Calculated properties

Cd3Pb5O8 (Cm) | HSE06 | volume per atom 18 Å³/atom
Ag2RbCsSSe (Amm2) | HSE06 | electron band mass 0.46 m_e
Cr4V5 (I4/mmm) | PBEsol | volume per atom 12 Å³/atom
Fe2PtPd3Ir2 (Pmmm) | PET-OMat-S (machine-learned potential) (remark: without LO-TO splitting) | highest optical phonon frequency at Γ 215 cm^-1